Simulation summary

r2SCAN meta-GGA gives a (001)-oriented surface of monoclinic K2ZnSiS4 [C2/c] a surface energy of 0.16 J/m^2.